Simulation summary

Co (P6$_3$/mmc, hexagonal), (30$\bar{3}$4) face, unreconstructed stepped surface, (10$\bar{1}$1) terraces with closely spaced top two planes, PBEsol minimum-energy edge termination with 7-fold coordinated Co as its least coordinated atom
functional: LDA on rescaled PBEsol geometries
remark: not checked against measurements
surface energy: 3.21 J/m2
expt.: Co (phase not stated): mean surface energy 2.282 J/m² (high temperature, printed temperature unit doubtful)

slab model of the antipolar orthorhombic Pbca Hf$_{0.5}$Zr$_{0.5}$O$_2$ (100) surface (free-standing, 6 cation layers), indexing cell 10.0 × 5.2 × 5.1 Å, Hf–Zr alternating-plane order, faces terminated with 1 × (2 N in place of 3 O) each per 27 Å² cell
functional: one-shot HSE06 on r²SCAN+rVV10 orbitals and geometries
remark: not checked against measurements
surface energy (mean of both faces, relative to the crystal and free NH3 and H2O at 0 K): 4.61 J/m2
energy relative to the bulk monoclinic (P21/c) phase and free NH3 and H2O at 0 K: 1326.6 meV per cation
energy of the crystal that it was cut from relative to the bulk monoclinic (P21/c) phase: 54.8 meV per cation

4-cation-layer rutile (P42/mnm) SnO$_2$(110) slab in vacuum, 2×1 surface cell, 43 Å², top and bottom faces each with 1 substitutions of 2 Cl for one O
functional: PBEsol on r²SCAN+rVV10 geometries
remark: not checked against measurements
surface energy (mean of both faces, relative to the crystal and free HCl and H2O at 0 K): 0.40 J/m2
energy relative to the bulk rutile (P42/mnm) phase and free HCl and H2O at 0 K: 134.1 meV per cation
energy change from the bare film (per O replaced by 2 Cl, taking up HCl and giving off H2O, negative if favorable): -1.976 eV
magnitude of the difference between its faces' vacuum levels: 0.00 eV

a free-standing (011) film of 4 cation layers cut from polar orthorhombic (Pca21) ZrO2, polar axis c, with 3 H2O taken up on each face and 1 × (H⁺ taken off on the positive face and H⁺ added on the negative face) per 38 Å² cell
functional: r²SCAN+rVV10
remark: not checked against measurements
surface energy (mean of both faces, relative to the crystal and free H2O at 0 K): -0.13 J/m2
energy relative to the bulk monoclinic (P21/c) phase and free H2O at 0 K: -43.4 meV per cation

substrate-free alpha-Al$_2$O$_3$ film (R$\bar{3}$c corundum) with (11$\bar{2}$0) orientation and 6 layers of cations, both surfaces with 1 × (2 Cl in place of one O) per 36 Å² cell each, indexed to a 4.8 Å × 4.8 Å × 13.0 Å cell
functional: LDA on r²SCAN+rVV10 geometries
remark: not checked against measurements
surface energy (mean of both faces, relative to the crystal and free HCl and H2O at 0 K): 1.67 J/m2
energy relative to the bulk α (corundum, R-3c) phase and free HCl and H2O at 0 K: 307.8 meV per cation
energy change from the bare film (per O replaced by 2 Cl, taking up HCl and giving off H2O, negative if favorable): -1.641 eV
magnitude of the difference between its faces' vacuum levels: 0.00 eV